Calculated properties

intermetallic FeCo₂Ni in P4mm, (110)-oriented surface, film 3.5 angstroms in thickness
functional: PET-OMat-S (machine-learned potential)
surface energy: 2.47 J/m²

TaNiGa in I4mm, (110) surface, 12.1 Å film
functional: r2SCAN meta-GGA
surface energy: 1.99 J/m²

Fe2Pt3Ni in P4/mmm, (110) surface, 3.8 Å film
functional: r2SCAN meta-GGA
surface energy: 2.20 J/m²

Y5InSe4 in I4/m, (110) surface, 12.9 Å film
functional: HSE06 hybrid DFT
remark: doubtful: it includes the strain energy of another functional's geometry
surface energy: 0.72 J/m²

intermetallic Pt₈Sn in I4/mmm, (001)-oriented surface, film 5.9 angstroms in thickness
functional: DFT (PBEsol)
surface energy: 1.98 J/m²

intermetallic Ti₂TaNi in P4/mmm, (110)-oriented surface, film 8.4 angstroms in thickness
functional: r²SCAN+rVV10
remark: doubtful: it includes the strain energy of another functional's geometry
surface energy: 2.42 J/m²

Ru2ZnAl3 in P4/mmm, (101) surface, 11.7 Å film
functional: PET-MAD-S 1.6 (machine-learned potential)
surface energy: 2.47 J/m²

intermetallic AgCu₄ in P4/nmm, (001)-oriented surface, film 17.1 angstroms in thickness
functional: PET-OMAD-S (machine-learned potential)
surface energy: 1.07 J/m²

In2PAs in Pca21, (100) surface, 10.9 Å film
functional: r²SCAN+SOC
remark: doubtful: it includes the strain energy of another functional's geometry
surface energy: 0.53 J/m²

ordered InP₀.₅Sb₀.₅ in C2, (100)-oriented surface, film 17.5 angstroms in thickness
functional: DFT (PBEsol)
surface energy: 0.56 J/m²

intermetallic Pt₂Au in I4/mmm, (110)-oriented surface, film 5.9 angstroms in thickness
functional: optB88-vdW
remark: doubtful: it includes the strain energy of another functional's geometry
surface energy: 1.78 J/m²

barium titanium vanadium oxide (BaTiV₂O₈) in C2/m, (110)-oriented surface, film 4.7 angstroms in thickness
functional: r2SCAN meta-GGA
surface energy: 0.45 J/m²

intermetallic Rh₇Co₂ in P3̄1m, (101̄0)-oriented surface, film 7.9 angstroms in thickness
functional: SevenNet-l3i5 (machine-learned potential)
remark: not the ground state
surface energy: 1.94 J/m²

CuGe₂As₃ in Imm2, (010)-oriented surface, film 17.7 angstroms in thickness
functional: HSE06 hybrid DFT
remark: doubtful: it includes the strain energy of another functional's geometry
surface energy: 0.73 J/m²

intermetallic TaW₂Mo in P4mm, (110)-oriented surface, film 4.5 angstroms in thickness
functional: r2SCAN meta-GGA
surface energy: 3.23 J/m²

titanium monotelluride in Pnma, (001)-oriented surface, film 10.0 angstroms in thickness
functional: HISS+SOC
remark: doubtful: it includes the strain energy of another functional's geometry
surface energy: 0.66 J/m²

ordered GaP₀.₅Sb₀.₅ in I4̄2d, (110)-oriented surface, film 12.3 angstroms in thickness
functional: HISS
remark: doubtful: it includes the strain energy of another functional's geometry
surface energy: 0.73 J/m²

LuBiO2 in R-3m, (11-20) surface, 3.4 Å film
functional: r2SCAN meta-GGA
surface energy: 0.95 J/m²

AlInAsSb in R3m, (112̄0)-oriented surface, film 4.3 angstroms in thickness
functional: DFT (PBEsol)
surface energy: 0.45 J/m²

rubidium potassium sodium antimonide (RbKNaSb) in F4̄3m, (110)-oriented surface, film 8.6 angstroms in thickness
functional: HSE06 hybrid DFT
surface energy: 0.26 J/m²

intermetallic Ba₂SnBi₂ in Cmc2₁, (100)-oriented surface, film 4.7 angstroms in thickness
functional: HSE06 hybrid DFT
surface energy: 0.44 J/m²

PdNi2P in Cmcm, (001) surface, 9.7 Å film
functional: HSE03
remark: doubtful: it includes the strain energy of another functional's geometry
surface energy: 1.86 J/m²

intermetallic Hf₄CuGa in P4/mcc, (101)-oriented surface, film 8.1 angstroms in thickness
functional: DFT (PBEsol)
surface energy: 1.94 J/m²

hexagonal iron germanide, (101̄1)-oriented surface, film 7.7 angstroms in thickness
functional: HSE06 hybrid DFT
remark: doubtful: it includes the strain energy of another functional's geometry
surface energy: 1.80 J/m²

nickel indium telluride (Ni₂InTe) in Pbcm, (010)-oriented surface, film 10.2 angstroms in thickness
functional: HSE12
remark: doubtful: it includes the strain energy of another functional's geometry
surface energy: 0.86 J/m²

BaRhPtIn2 in P4/nmm, (100) surface, 4.6 Å film
functional: HSE06 hybrid DFT
remark: doubtful: it includes the strain energy of another functional's geometry
surface energy: 0.78 J/m²

yttrium scandium indium nitride (YSc₂InN₄) in Imma, (110)-oriented surface, film 9.2 angstroms in thickness
functional: DFT (PBEsol)
surface energy: 1.08 J/m²

ruthenium tungsten oxide (RuWO₅) in Pmma, (100)-oriented surface, film 3.8 angstroms in thickness
functional: mBEEF
remark: doubtful: it includes the strain energy of another functional's geometry
surface energy: 0.62 J/m²

MgBi2O6 in P42/mnm, (001) surface, 4.9 Å film
functional: DFT (PBEsol)
surface energy: 1.70 J/m²

intermetallic CoPd₃Ni₄ in I4/mmm, (100)-oriented surface, film 7.4 angstroms in thickness
functional: r2SCAN meta-GGA
surface energy: 2.02 J/m²

Au2Al in Cmc21, (010) surface, 4.4 Å film
functional: HSE06 hybrid DFT
remark: doubtful: it includes the strain energy of another functional's geometry
surface energy: 1.04 J/m²

Sr₃SSe₂ in Immm, (010)-oriented surface, film 12.3 angstroms in thickness
functional: DFT (PBEsol)
surface energy: 0.40 J/m²